Relaxed structures from a DFT study of these cases:
- an In vacancy with added 3 H near the interface of amorphous HfO2 on amorphous In2O3
- an In vacancy near the interface of amorphous HfO2 on amorphous In2O3

They can include metastable forms and reference structures, such as a clean host or a free molecule. Learned potentials proposed many of the starting structures, and made any amorphous part.

A periodic cell (H3Hf40In51O158, charge +2), relaxed in HSE06:
252
Lattice="11 0 0 0 11 0 0 0 26.2338" pbc="T T T"
O 10.881 9.499 0.035
Hf 5.423 5.586 0.257
O 9.503 7.205 0.325
Hf 7.694 8.158 0.251
O 5.81 9.493 0.254
O 10.963 4.534 0.395
O 1.063 0.849 0.548
In 9.838 0.24 0.614
O 3.744 6.541 0.561
O 7.748 0.834 0.716
In 1.7 5.714 0.737
O 2.695 3.69 0.976
O 2.77 9.717 1.128
In 5.736 0.377 1.369
In 0.757 2.881 1.363
In 4.289 8.348 1.463
O 3.784 1.304 1.581
O 6.377 7.249 1.642
O 8.606 9.321 1.742
O 9.905 1.966 1.88
In 10.648 8.376 1.949
In 7.952 2.862 1.989
O 5.518 4.674 2.025
O 1.422 7.316 2.15
In 2.119 0.18 2.461
O 6.113 2.073 2.595
In 4.193 3.113 2.651
O 8.28 4.741 2.911
O 0.984 4.815 2.874
O 0.169 10.233 3.084
O 5.617 10.241 3.21
O 1.345 1.985 3.263
In 6.562 5.908 3.351
O 4.142 7.619 3.447
In 7.408 9.191 3.392
In 10.121 5.369 3.599
In 2.311 6.508 3.826
O 10.012 7.476 3.806
In 10.286 1.455 3.903
O 8.25 2.017 4.073
O 3.461 4.519 4.141
In 6.321 0.987 4.521
O 7.139 7.525 4.496
O 2.608 10.588 4.522
O 4.334 1.997 4.614
In 1.556 3.634 4.616
O 10.421 3.461 4.765
In 4.131 9.075 4.934
In 0.726 9.616 5.038
O 7.816 10.446 4.983
O 6.37 4.955 5.298
O 2.177 8.086 5.371
In 8.285 3.556 5.507
O 9.147 5.493 5.636
O 1.26 5.604 5.56
O 10.672 0.511 5.695
In 8.924 7.534 5.688
In 4.737 3.712 5.764
In 3.164 0.905 6.122
O 6.662 2.385 6.192
O 4.999 10.663 6.177
O 1.801 2.591 6.414
O 10.3 8.943 6.484
O 4.595 7.911 6.747
In 8.96 10.621 6.669
In 10.71 4.955 6.939
In 6.016 6.313 6.902
In 2.562 6.723 7.011
O 4.138 5.221 7.168
O 7.455 7.869 7.186
O 4.18 2.381 7.438
O 9.588 3.159 7.443
In 0.312 1.628 7.522
O 1.869 10.948 7.633
In 5.983 1.427 7.875
In 5.687 9.407 7.858
O 1.471 5.035 8.148
O 7.384 10.832 8.071
O 9.976 6.456 8.225
O 10.107 0.178 8.394
In 2.9 3.637 8.488
O 7.126 5.303 8.565
O 1.66 7.692 8.617
In 0.386 9.352 8.577
O 4.725 0.078 9.047
In 8.203 7.258 9.075
In 8.629 3.543 9.341
O 1.459 2.214 9.359
O 6.091 8.188 9.482
In 2.678 0.429 9.614
O 6.622 2.51 9.551
In 0.505 6.08 9.673
O 9.569 8.928 9.655
H 2.913 7.396 9.999
In 8.659 10.891 9.998
O 3.975 4.246 10.129
O 10.296 4.419 10.106
In 5.954 4.542 10.11
H 6.298 8.85 10.191
O 1.401 10.016 10.394
O 9.264 1.909 10.659
In 5.587 0.964 10.888
O 3.189 7.324 10.932
H 5.461 6.971 11.007
O 6.802 10.273 10.983
In 0.304 2.888 11.104
O 8.085 7.231 11.121
O 3.604 1.26 11.334
O 7.596 4.369 11.415
O 0.372 7.154 11.431
O 1.536 4.704 11.541
O 5.528 6.157 11.539
In 9.667 8.329 11.792
In 3.488 5.38 11.887
In 1.885 8.652 11.854
O 9.152 10.355 12.045
In 8.288 2.736 12.486
O 6.658 1.44 12.572
In 7.479 6.095 12.682
O 0.946 1.602 12.76
O 10.207 3.704 12.936
In 0.08 5.563 12.9
In 3.028 2.28 13.065
O 4.448 3.804 13.105
In 7.285 10.507 13.111
O 0.306 9.034 13.284
O 9.398 6.891 13.448
O 3.235 9.127 13.382
In 10.443 10.914 13.52
O 3.486 6.307 13.848
O 6.218 8.683 13.759
O 9.281 1.579 14.036
O 1.668 3.869 14.197
O 7.32 3.534 14.333
O 6.309 6.07 14.425
O 3.704 0.988 14.561
Hf 0.162 2.641 14.587
Hf 4.354 7.992 14.592
O 8.99 9.48 14.633
Hf 5.454 4.139 14.83
O 0.643 6.303 14.797
In 2.302 10.416 14.761
O 6.998 0.325 15.117
Hf 10.447 7.982 15.127
O 0.596 0.542 15.176
O 6.414 8.551 15.199
Hf 2.381 5.446 15.443
Hf 8.024 2.141 15.672
O 9.739 3.542 15.742
O 1.254 8.818 15.694
O 3.637 3.859 15.889
O 3.916 9.657 16.003
O 9.068 6.38 16.148
Hf 4.976 0.597 16.18
O 3.452 7.115 16.249
O 5.934 2.518 16.254
Hf 7.122 6.737 16.329
Hf 8.153 10.017 16.465
O 9.263 0.728 16.626
O 0.995 2.478 16.578
O 5.777 5.227 16.647
O 9.877 8.88 16.942
Hf 9.378 4.695 17.313
Hf 2.383 8.511 17.346
Hf 0.208 0.837 17.423
O 1.833 5.049 17.356
O 7.198 8.376 17.412
O 8.07 3.158 17.543
O 6.344 10.821 17.458
O 3.642 1.074 17.562
Hf 2.641 3.122 17.635
Hf 6.296 3.937 18.045
O 1.413 10.3 17.961
O 0.841 7.432 18.108
O 7.632 5.612 18.218
O 4.469 3.338 18.554
O 10.665 4.449 18.753
O 8.562 10.13 18.783
O 1.555 1.661 18.933
O 10.126 1.525 19.029
Hf 10.22 8.583 18.973
O 3.277 9.024 19.146
Hf 6.571 9.656 19.073
Hf 1.299 5.789 19.339
Hf 2.965 0.119 19.397
O 5.866 7.857 19.514
O 2.191 3.87 19.605
O 3.213 6.268 19.602
O 9.019 7.278 19.805
O 5.009 10.735 19.882
Hf 0.271 2.917 20.123
O 6.16 4.46 20.084
Hf 7.156 6.402 20.249
Hf 8.982 0.521 20.403
O 10.57 9.969 20.366
Hf 4.142 3.618 20.527
O 7.252 1.769 20.574
O 0.459 7.496 20.576
Hf 4.057 7.661 20.581
O 3.684 1.661 20.793
O 7.232 10.21 21.012
O 0.342 4.917 21.132
O 8.49 5.117 21.25
O 2.012 10.678 21.212
O 9.632 2.432 21.311
Hf 5.688 0.74 21.536
O 5.483 6.614 21.579
Hf 7.497 3.463 21.811
Hf 0.894 9.092 21.835
O 3.246 4.676 21.95
Hf 9.923 6.529 21.855
O 1.139 2.452 21.957
O 7.842 7.532 22.003
O 5.426 2.816 22.117
O 2.775 8.018 22.097
O 9.3 0.108 22.365
O 10.022 8.505 22.673
O 4.296 10.904 22.719
Hf 2.536 1.056 22.797
Hf 8.049 9.534 22.882
Hf 1.354 4.433 22.975
O 0.658 6.441 23.149
O 6.506 4.755 23.179
Hf 10.268 1.739 23.252
Hf 6.541 6.766 23.431
O 6.801 0.275 23.485
O 8.251 2.728 23.478
Hf 4.469 4.381 23.603
O 6.162 8.8 23.61
O 0.853 0.521 23.733
O 3.048 2.796 23.797
O 9.23 6.241 23.917
O 1.153 8.972 23.904
O 10.797 3.613 23.957
O 4.638 6.388 24.128
Hf 2.621 7.267 24.095
O 2.543 5.199 24.417
Hf 5.037 10.275 24.538
Hf 10.449 7.849 24.741
O 8.553 8.981 24.808
O 3.16 0.436 24.855
O 3.512 8.915 24.938
O 9.406 1.074 24.988
Hf 7.475 1.721 25.076
In 9.431 4.648 25.266
O 4.979 3.892 25.508
O 6.915 6.541 25.469
O 5.513 1.12 25.553
O 1.217 7.232 25.616
Hf 1.791 10.128 25.57
In 3.574 2.254 25.864
O 7.921 3.495 26.132

A periodic cell (H3Hf40In51O158, charge +2), relaxed in HSE06:
252
Lattice="11 0 0 0 11 0 0 0 26.2338" pbc="T T T"
O 10.88 9.503 0.039
Hf 5.427 5.582 0.274
O 9.503 7.211 0.33
Hf 7.696 8.165 0.258
O 5.81 9.492 0.256
O 10.968 4.538 0.387
In 9.842 0.247 0.619
O 1.065 0.854 0.552
O 3.752 6.543 0.577
O 7.75 0.834 0.715
In 1.7 5.72 0.737
O 2.698 3.695 0.982
O 2.77 9.717 1.133
In 5.74 0.377 1.37
In 0.757 2.89 1.366
In 4.297 8.356 1.471
O 3.785 1.306 1.584
O 6.397 7.265 1.676
O 8.599 9.326 1.753
O 9.904 1.978 1.882
In 7.954 2.876 1.995
O 5.529 4.68 2.043
In 10.636 8.38 1.958
O 1.408 7.316 2.155
In 2.117 0.183 2.463
O 6.117 2.074 2.592
In 4.197 3.114 2.653
O 8.278 4.749 2.937
O 0.976 4.815 2.873
O 0.161 10.241 3.081
O 5.611 10.235 3.208
O 1.342 1.99 3.265
In 6.562 5.919 3.379
In 7.399 9.174 3.401
O 4.146 7.619 3.452
In 10.122 5.389 3.616
In 2.313 6.514 3.822
O 9.975 7.49 3.815
In 10.287 1.467 3.906
O 8.253 2.028 4.074
O 3.467 4.519 4.14
In 6.322 0.992 4.516
O 2.596 10.598 4.523
O 4.342 1.996 4.614
In 1.56 3.639 4.611
O 7.114 7.537 4.558
O 10.422 3.474 4.781
In 4.122 9.084 4.934
In 0.705 9.616 5.034
O 7.793 10.452 4.981
O 6.372 4.956 5.322
O 2.163 8.098 5.349
In 8.283 3.565 5.511
O 1.267 5.61 5.55
O 10.659 0.516 5.697
O 9.143 5.503 5.657
In 8.895 7.535 5.732
In 4.736 3.711 5.767
In 3.158 0.907 6.123
O 6.676 2.372 6.198
O 4.974 10.652 6.201
O 1.801 2.595 6.408
O 10.248 8.961 6.471
O 4.573 7.899 6.738
In 8.929 10.643 6.667
In 10.734 4.944 6.93
In 5.997 6.306 6.935
In 2.568 6.747 7.007
O 4.141 5.217 7.181
O 7.407 7.868 7.302
O 4.186 2.385 7.432
In 0.309 1.634 7.52
O 9.604 3.162 7.452
O 1.851 10.968 7.636
In 5.979 1.413 7.873
In 5.627 9.388 7.908
O 1.501 5.038 8.135
O 7.351 10.792 8.083
O 10.002 6.434 8.213
O 10.077 0.193 8.391
In 2.919 3.64 8.495
O 1.563 7.727 8.51
O 7.143 5.29 8.587
In 0.362 9.385 8.56
O 4.702 0.104 9.055
In 8.28 7.184 9.087
O 1.46 2.226 9.358
In 8.673 3.55 9.357
In 2.664 0.443 9.622
O 6.647 2.483 9.551
O 5.638 8.182 9.608
In 0.595 6.12 9.653
O 9.562 8.922 9.652
In 8.634 10.886 9.996
In 5.976 4.489 10.118
O 10.335 4.461 10.116
O 3.999 4.193 10.151
H 6.033 8.818 10.251
H 3.844 7.595 10.393
O 1.392 10.021 10.389
O 9.285 1.911 10.661
In 5.576 0.964 10.893
O 3.123 7.223 10.927
H 5.595 6.92 10.966
O 6.779 10.263 10.976
In 0.319 2.902 11.106
O 8.002 7.297 11.104
O 3.594 1.242 11.354
O 7.644 4.366 11.402
O 0.369 7.155 11.421
O 5.562 6.121 11.532
O 1.566 4.698 11.561
In 9.656 8.329 11.779
In 1.884 8.637 11.815
In 3.523 5.343 11.909
O 9.14 10.353 12.039
In 8.302 2.726 12.489
O 6.668 1.436 12.564
In 7.497 6.085 12.671
O 0.941 1.594 12.759
O 10.217 3.701 12.941
In 0.089 5.559 12.881
In 3.024 2.271 13.078
O 4.472 3.771 13.107
In 7.276 10.499 13.105
O 0.306 9.032 13.27
O 9.397 6.882 13.411
O 3.225 9.09 13.37
In 10.45 10.915 13.5
O 6.209 8.677 13.76
O 3.541 6.257 13.883
O 9.284 1.57 14.037
O 1.682 3.848 14.203
O 7.322 3.524 14.33
O 6.346 6.058 14.425
O 3.702 0.968 14.56
Hf 0.164 2.632 14.589
Hf 4.351 7.983 14.601
O 8.989 9.465 14.628
In 2.297 10.398 14.742
Hf 5.46 4.142 14.832
O 0.656 6.303 14.773
O 6.998 0.318 15.112
Hf 10.451 7.98 15.119
O 0.597 0.533 15.172
O 6.407 8.544 15.201
Hf 2.383 5.434 15.449
Hf 8.023 2.135 15.671
O 9.741 3.533 15.744
O 1.249 8.813 15.692
O 3.642 3.85 15.896
O 3.909 9.649 16
O 9.081 6.374 16.139
Hf 4.974 0.592 16.179
O 5.935 2.515 16.253
Hf 7.134 6.732 16.327
O 3.438 7.111 16.256
Hf 8.156 10.01 16.459
O 9.262 0.722 16.625
O 0.998 2.47 16.58
O 5.778 5.232 16.649
O 9.88 8.875 16.938
Hf 9.382 4.689 17.313
Hf 2.379 8.511 17.348
Hf 0.207 0.831 17.422
O 1.83 5.039 17.359
O 7.205 8.372 17.411
O 8.069 3.155 17.541
O 6.343 10.813 17.454
O 3.643 1.068 17.565
Hf 2.643 3.115 17.64
Hf 6.297 3.938 18.045
O 1.407 10.294 17.968
O 0.84 7.427 18.11
O 7.64 5.61 18.215
O 4.472 3.334 18.558
O 10.665 4.445 18.756
O 8.564 10.129 18.783
O 1.556 1.657 18.935
O 10.127 1.523 19.029
Hf 10.221 8.583 18.972
O 3.277 9.022 19.146
Hf 6.574 9.654 19.071
Hf 1.3 5.785 19.341
Hf 2.966 0.117 19.4
O 5.867 7.856 19.512
O 2.193 3.867 19.608
O 3.214 6.264 19.605
O 9.019 7.28 19.808
O 5.011 10.732 19.883
Hf 0.273 2.914 20.125
O 6.162 4.463 20.083
Hf 7.158 6.403 20.251
Hf 8.983 0.52 20.405
O 10.569 9.968 20.368
Hf 4.144 3.618 20.53
O 7.254 1.771 20.577
O 0.459 7.496 20.578
Hf 4.059 7.659 20.581
O 3.688 1.66 20.795
O 7.234 10.21 21.012
O 0.344 4.917 21.134
O 2.013 10.678 21.216
O 9.634 2.43 21.313
O 8.49 5.118 21.254
Hf 5.689 0.74 21.536
O 5.486 6.615 21.581
Hf 7.496 3.464 21.815
Hf 0.893 9.093 21.835
Hf 9.922 6.531 21.858
O 1.142 2.453 21.96
O 3.247 4.676 21.954
O 7.843 7.532 22.007
O 5.427 2.818 22.119
O 2.774 8.018 22.096
O 9.301 0.108 22.368
O 10.021 8.505 22.676
O 4.297 10.906 22.721
Hf 2.537 1.057 22.801
Hf 8.049 9.535 22.884
Hf 1.355 4.434 22.977
O 6.505 4.756 23.186
O 0.656 6.442 23.153
Hf 10.27 1.739 23.254
Hf 6.54 6.768 23.437
O 6.803 0.277 23.488
O 8.253 2.732 23.482
Hf 4.468 4.385 23.609
O 6.162 8.802 23.61
O 0.854 0.522 23.736
O 3.049 2.798 23.802
O 9.225 6.244 23.923
O 1.153 8.975 23.904
O 10.797 3.614 23.955
O 4.634 6.393 24.122
Hf 2.621 7.271 24.093
O 2.542 5.203 24.42
Hf 5.037 10.277 24.539
Hf 10.449 7.853 24.746
O 8.553 8.984 24.811
O 3.16 0.436 24.859
O 3.513 8.915 24.939
O 9.409 1.08 24.992
Hf 7.476 1.722 25.079
In 9.431 4.645 25.263
O 4.977 3.898 25.517
O 6.904 6.551 25.483
O 5.513 1.122 25.556
O 1.222 7.241 25.619
Hf 1.792 10.126 25.574
In 3.573 2.254 25.869
O 7.919 3.5 26.138

A periodic cell (H3Hf40In51O158, charge +1, net moment 1 μB), relaxed in HSE06:
252
Lattice="11 0 0 0 11 0 0 0 26.2338" pbc="T T T"
O 10.862 9.517 0.03
O 9.512 7.193 0.315
Hf 7.71 8.133 0.256
O 5.772 9.471 0.304
O 10.981 4.557 0.398
Hf 5.545 5.527 0.353
In 9.825 0.255 0.646
O 1.039 0.882 0.569
In 1.766 5.697 0.608
O 3.845 6.467 0.55
O 7.734 0.848 0.739
O 2.708 3.689 1
O 2.718 9.741 1.102
In 5.731 0.362 1.406
In 0.752 2.917 1.403
In 4.196 8.337 1.36
O 3.788 1.307 1.614
O 6.51 7.149 1.649
O 8.623 9.342 1.722
O 9.893 1.991 1.917
In 10.703 8.36 1.917
In 7.946 2.897 2.04
O 5.599 4.631 2.123
O 1.479 7.27 2.075
In 2.098 0.2 2.45
O 6.133 2.044 2.625
In 4.215 3.105 2.691
O 1.002 4.796 2.896
O 8.319 4.761 2.984
O 0.201 10.206 3.067
O 1.346 2 3.29
O 5.639 10.259 3.285
In 6.61 5.944 3.426
O 4.183 7.648 3.352
In 7.462 9.241 3.388
In 10.17 5.393 3.635
In 2.364 6.513 3.775
O 10.049 7.496 3.783
In 10.29 1.521 3.947
O 8.264 2.092 4.125
O 3.508 4.56 4.155
O 7.183 7.601 4.525
O 2.647 10.637 4.518
In 6.355 1.029 4.569
O 4.376 2.063 4.645
In 1.603 3.659 4.632
O 10.461 3.498 4.832
In 4.2 9.137 4.832
In 0.764 9.634 5.021
O 7.871 10.501 4.975
O 2.22 8.113 5.274
O 6.434 5.042 5.389
In 8.322 3.632 5.569
O 1.329 5.636 5.559
O 10.7 0.529 5.698
O 9.225 5.551 5.692
In 8.953 7.575 5.683
In 4.801 3.781 5.796
In 3.202 0.938 6.133
O 6.714 2.435 6.235
O 5.045 10.745 6.201
O 1.837 2.607 6.416
O 10.32 8.975 6.466
O 4.643 7.986 6.598
In 8.976 10.635 6.681
In 10.819 4.985 6.966
In 2.654 6.796 6.957
In 6.035 6.411 7.051
O 4.218 5.281 7.218
O 7.532 7.923 7.286
O 4.228 2.417 7.429
In 0.339 1.67 7.52
O 9.656 3.221 7.492
O 1.882 10.976 7.644
In 6.021 1.45 7.892
In 5.637 9.446 7.889
O 1.609 5.061 8.136
O 7.381 10.809 8.095
O 10.202 6.514 8.24
O 10.121 0.224 8.379
In 2.984 3.642 8.532
O 1.711 7.781 8.493
In 0.426 9.378 8.546
O 7.285 5.317 8.577
In 8.458 7.201 9.031
O 4.712 0.121 9.071
O 5.438 7.817 9.186
O 1.495 2.232 9.361
In 8.725 3.656 9.401
In 2.662 0.426 9.638
O 6.633 2.555 9.569
O 9.622 8.991 9.642
In 0.811 6.153 9.693
H 5.948 7.804 10.008
In 8.71 10.98 9.988
O 10.45 4.53 10.105
In 6.017 4.676 10.116
O 4.085 4.062 10.191
H 3.787 7.41 10.373
O 1.407 10 10.425
O 9.341 1.958 10.654
In 5.477 1.237 10.864
O 6.782 10.558 10.92
O 3.061 7.121 10.951
O 7.917 7.435 10.996
In 0.376 2.957 11.097
O 7.774 4.408 11.326
O 3.531 1.211 11.412
O 0.374 7.19 11.413
O 1.646 4.717 11.616
O 5.561 6.017 11.623
In 9.648 8.34 11.746
In 1.903 8.618 11.869
In 3.647 5.285 11.981
O 9.074 10.341 12.042
H 5.522 8.749 12.308
O 6.798 1.259 12.445
In 8.323 2.774 12.478
In 7.413 6.188 12.593
O 0.905 1.605 12.724
O 10.237 3.71 12.927
In 0.07 5.579 12.85
O 4.473 3.622 13.132
In 2.957 2.253 13.16
O 5.902 8.757 13.191
In 10.506 0.029 13.33
O 9.383 6.9 13.336
O 0.229 9.088 13.273
In 7.287 10.354 13.254
O 3.161 8.983 13.467
O 9.245 1.573 14.012
O 3.902 6.052 14.125
O 7.165 3.408 14.215
O 1.652 3.818 14.25
O 6.639 6.01 14.514
O 3.633 0.933 14.601
Hf 0.102 2.648 14.625
O 8.747 9.337 14.646
O 0.707 6.374 14.676
Hf 5.399 4.292 14.808
Hf 4.464 8.025 14.777
In 2.237 10.35 14.779
O 6.89 0.342 15.135
O 0.538 0.541 15.128
Hf 10.401 8.013 15.095
Hf 2.375 5.457 15.482
Hf 7.939 2.183 15.652
O 9.657 3.606 15.682
O 1.187 8.784 15.694
O 6.164 8.382 15.76
O 3.601 3.862 15.943
O 3.829 9.692 16.057
Hf 4.909 0.606 16.204
O 9.193 6.494 16.222
O 5.891 2.556 16.297
O 3.308 7.15 16.303
Hf 7.146 6.809 16.421
Hf 8.082 10.043 16.487
O 9.156 0.787 16.592
O 0.882 2.452 16.617
O 5.725 5.324 16.685
O 9.999 9.247 16.872
Hf 9.372 4.725 17.306
O 1.718 5.045 17.349
Hf 0.104 0.779 17.412
Hf 2.245 8.508 17.389
O 8.028 3.209 17.504
O 6.238 10.678 17.455
O 3.638 1.137 17.619
Hf 2.569 3.127 17.654
O 7.765 8.344 17.731
O 1.481 10.382 17.886
Hf 6.233 3.967 18.014
O 0.651 7.466 18.13
O 7.636 5.604 18.243
O 4.397 3.41 18.569
O 10.599 4.441 18.79
Hf 9.918 8.593 18.831
O 8.484 10.334 18.808
O 10.085 1.534 19.045
O 1.502 1.664 18.951
Hf 6.562 9.651 19.119
O 3.175 9.04 19.177
Hf 2.916 0.136 19.386
Hf 1.193 5.813 19.369
O 5.82 7.83 19.396
O 2.128 3.889 19.628
O 3.117 6.295 19.553
O 9.014 7.197 19.909
O 4.967 10.707 19.913
Hf 0.236 2.913 20.137
O 6.123 4.45 20.086
Hf 7.123 6.384 20.236
O 10.492 9.883 20.254
Hf 8.945 0.563 20.433
Hf 4.094 3.634 20.539
Hf 4.005 7.669 20.517
O 7.212 1.774 20.615
O 0.46 7.41 20.634
O 3.66 1.672 20.798
O 7.194 10.214 21.053
O 0.28 4.889 21.177
O 1.923 10.723 21.218
O 9.599 2.437 21.344
O 8.421 5.111 21.293
Hf 5.637 0.745 21.545
O 5.455 6.647 21.515
Hf 0.83 9.074 21.744
Hf 7.433 3.472 21.848
Hf 9.888 6.511 21.854
O 1.101 2.45 21.989
O 3.2 4.697 21.974
O 7.787 7.552 22.027
O 2.754 8.056 22.046
O 5.373 2.826 22.146
O 9.326 0.086 22.38
O 9.994 8.492 22.652
O 4.258 10.914 22.741
Hf 2.491 1.06 22.814
Hf 8.035 9.532 22.897
Hf 1.322 4.432 23.007
O 6.438 4.779 23.195
O 0.663 6.445 23.174
Hf 10.238 1.75 23.283
Hf 6.441 6.803 23.397
O 6.78 0.301 23.518
O 8.218 2.755 23.515
Hf 4.42 4.398 23.635
O 6.138 8.833 23.64
O 0.836 0.572 23.826
O 3.003 2.813 23.82
O 1.122 9.013 23.84
O 9.253 6.24 23.935
O 10.769 3.615 23.992
O 4.532 6.439 23.984
Hf 2.585 7.3 24.021
O 2.494 5.214 24.487
Hf 5.012 10.299 24.554
Hf 10.448 7.855 24.712
O 8.557 8.983 24.81
O 3.151 0.453 24.875
O 3.48 8.926 24.932
O 9.373 1.095 25.019
Hf 7.447 1.739 25.107
In 9.42 4.67 25.297
O 6.863 6.571 25.426
O 4.978 3.905 25.531
Hf 1.743 10.147 25.528
O 5.495 1.121 25.596
O 1.236 7.312 25.606
In 3.56 2.258 25.889
O 7.878 3.55 26.182

A periodic cell (H3Hf40In51O158, charge +1, net moment 1 μB), relaxed in HSE06:
252
Lattice="11 0 0 0 11 0 0 0 26.2338" pbc="T T T"
O 10.876 9.506 0.044
Hf 5.507 5.539 0.329
O 9.51 7.189 0.312
Hf 7.709 8.142 0.258
O 5.798 9.472 0.288
O 10.987 4.54 0.401
In 9.844 0.25 0.621
O 1.067 0.863 0.563
O 3.815 6.487 0.559
O 7.755 0.827 0.723
In 1.743 5.704 0.665
O 2.718 3.687 0.996
O 2.751 9.722 1.121
In 5.753 0.358 1.397
In 0.771 2.901 1.395
In 4.254 8.335 1.398
O 3.803 1.296 1.607
O 6.479 7.188 1.672
O 8.618 9.311 1.75
O 9.914 1.975 1.891
In 10.672 8.361 1.946
In 7.969 2.878 2.029
O 5.583 4.638 2.094
O 1.447 7.289 2.106
In 2.122 0.185 2.459
O 6.144 2.046 2.612
In 4.218 3.094 2.688
O 1.022 4.81 2.897
O 8.336 4.75 2.955
O 0.192 10.22 3.084
O 1.37 1.99 3.278
O 5.643 10.224 3.256
In 6.625 5.905 3.407
O 4.177 7.613 3.373
In 7.443 9.168 3.409
In 10.176 5.375 3.664
In 2.35 6.493 3.786
O 10.015 7.476 3.807
In 10.31 1.46 3.909
O 8.277 2.027 4.101
O 3.504 4.521 4.166
In 6.365 0.993 4.55
O 2.646 10.607 4.513
O 4.389 2.01 4.637
In 1.584 3.643 4.647
O 7.17 7.536 4.576
O 10.446 3.453 4.755
In 4.183 9.099 4.847
In 0.765 9.614 5.037
O 7.841 10.44 4.992
O 6.456 4.954 5.348
O 2.215 8.084 5.278
In 8.367 3.557 5.569
O 1.296 5.602 5.577
O 10.703 0.508 5.69
O 9.237 5.505 5.738
In 8.954 7.531 5.733
In 4.801 3.726 5.786
In 3.202 0.904 6.132
O 6.737 2.37 6.232
O 5.036 10.686 6.19
O 1.844 2.586 6.42
O 10.298 8.958 6.465
O 4.661 7.914 6.594
In 8.978 10.637 6.669
In 2.666 6.742 6.95
In 6.07 6.327 6.96
In 10.813 4.992 7.08
O 4.251 5.238 7.197
O 4.236 2.386 7.427
O 7.487 7.852 7.359
In 0.355 1.622 7.52
O 9.661 3.169 7.452
O 1.893 10.953 7.616
In 5.661 9.386 7.841
In 6.015 1.403 7.887
O 7.388 10.773 8.094
O 1.648 5.045 8.153
O 10.243 6.565 8.283
O 10.126 0.179 8.374
O 1.734 7.779 8.436
In 2.968 3.573 8.541
In 0.385 9.299 8.547
O 7.269 5.245 8.596
O 4.715 0.09 9.059
In 8.463 7.114 9.092
O 1.491 2.178 9.361
In 8.716 3.57 9.376
O 5.437 8.053 9.427
In 2.651 0.364 9.634
O 6.646 2.459 9.581
H 4.498 7.918 9.643
O 9.585 8.953 9.658
In 0.997 6.143 9.781
O 10.454 4.45 9.989
In 8.702 10.9 9.976
In 6.005 4.515 10.101
O 4.051 4.106 10.189
O 1.387 9.94 10.395
H 6.321 9.373 10.511
O 9.288 1.899 10.648
In 5.524 0.997 10.885
O 2.897 6.995 10.854
O 6.726 10.187 10.866
H 5.542 6.942 11.007
In 0.318 2.898 11.092
O 7.973 7.332 11.056
O 3.554 1.187 11.376
O 7.674 4.366 11.391
O 0.263 7.108 11.439
O 5.565 6.113 11.519
O 1.575 4.603 11.608
In 9.638 8.339 11.786
In 1.913 8.514 11.808
In 3.535 5.348 11.934
O 9.034 10.346 12.036
O 6.741 1.255 12.475
In 8.26 2.694 12.49
In 7.485 6.134 12.65
O 0.897 1.585 12.756
O 10.177 3.69 12.921
In 0.059 5.54 12.885
In 2.972 2.279 13.079
O 4.462 3.72 13.088
In 7.218 10.352 13.216
O 5.991 8.669 13.345
O 0.254 9.05 13.253
O 9.371 6.895 13.42
O 3.168 9.043 13.389
In 10.401 10.926 13.471
O 9.245 1.564 14.043
O 3.743 6.157 13.993
O 1.637 3.853 14.232
O 7.213 3.411 14.278
O 6.487 5.986 14.447
O 3.651 0.976 14.566
Hf 0.121 2.633 14.594
Hf 4.438 8.037 14.617
O 8.892 9.448 14.623
O 0.684 6.348 14.729
In 2.247 10.387 14.698
Hf 5.417 4.196 14.812
O 6.92 0.323 15.144
Hf 10.417 7.986 15.11
O 0.549 0.537 15.164
Hf 2.394 5.467 15.46
O 6.292 8.448 15.479
Hf 7.968 2.13 15.68
O 9.682 3.55 15.72
O 1.194 8.836 15.687
O 3.611 3.853 15.908
O 3.848 9.691 16.003
Hf 4.923 0.594 16.181
O 9.102 6.408 16.176
O 5.893 2.532 16.29
O 3.383 7.145 16.273
Hf 7.118 6.77 16.364
Hf 8.085 9.985 16.478
O 9.197 0.713 16.626
O 0.934 2.471 16.596
O 5.741 5.275 16.662
O 9.885 8.958 16.925
Hf 9.357 4.697 17.309
Hf 2.338 8.539 17.322
Hf 0.145 0.822 17.417
O 1.795 5.045 17.36
O 8.034 3.168 17.535
O 6.274 10.749 17.467
O 3.615 1.087 17.59
Hf 2.6 3.12 17.637
O 7.391 8.34 17.598
Hf 6.252 3.948 18.026
O 1.374 10.32 17.976
O 0.795 7.442 18.102
O 7.626 5.597 18.241
O 4.425 3.362 18.564
O 10.633 4.453 18.763
O 8.548 10.194 18.816
O 1.518 1.664 18.945
O 10.09 1.545 19.036
Hf 10.172 8.596 18.952
O 3.224 9.028 19.149
Hf 6.574 9.652 19.102
Hf 1.264 5.801 19.329
Hf 2.931 0.128 19.396
O 5.825 7.858 19.5
O 2.154 3.876 19.617
O 3.184 6.249 19.613
O 9.021 7.269 19.846
O 4.977 10.723 19.906
Hf 0.248 2.926 20.126
O 6.132 4.462 20.084
Hf 7.138 6.403 20.23
Hf 8.964 0.541 20.421
O 10.552 9.968 20.358
Hf 4.111 3.643 20.53
O 7.232 1.781 20.6
O 0.448 7.499 20.571
Hf 4.027 7.667 20.553
O 3.67 1.677 20.799
O 7.21 10.228 21.044
O 0.308 4.928 21.146
O 1.984 10.707 21.232
O 9.616 2.445 21.33
O 8.45 5.13 21.27
Hf 5.655 0.754 21.531
O 5.466 6.617 21.553
Hf 7.46 3.479 21.831
Hf 9.901 6.54 21.845
Hf 0.873 9.099 21.811
O 1.119 2.468 21.977
O 3.213 4.687 21.974
O 7.815 7.552 22.014
O 5.396 2.836 22.131
O 2.764 8.05 22.078
O 9.301 0.115 22.386
O 10.008 8.511 22.669
O 4.284 10.926 22.741
Hf 2.517 1.074 22.812
Hf 8.04 9.545 22.897
Hf 1.331 4.452 22.984
O 0.671 6.471 23.14
O 6.475 4.769 23.203
Hf 10.255 1.761 23.265
Hf 6.481 6.79 23.405
O 6.795 0.291 23.524
O 8.23 2.746 23.497
Hf 4.443 4.395 23.623
O 6.15 8.822 23.629
O 0.846 0.561 23.78
O 3.038 2.807 23.824
O 9.256 6.247 23.924
O 1.14 9.006 23.885
O 10.778 3.634 23.972
O 4.573 6.423 24.039
Hf 2.607 7.289 24.057
O 2.507 5.212 24.458
Hf 5.03 10.296 24.549
Hf 10.45 7.859 24.727
O 8.56 8.991 24.818
O 3.16 0.445 24.874
O 3.502 8.921 24.944
O 9.401 1.107 25.008
Hf 7.468 1.734 25.096
In 9.431 4.672 25.294
O 6.879 6.563 25.449
O 4.986 3.903 25.525
O 5.511 1.122 25.59
O 1.229 7.272 25.609
Hf 1.776 10.139 25.561
In 3.58 2.254 25.887
O 7.904 3.53 26.17
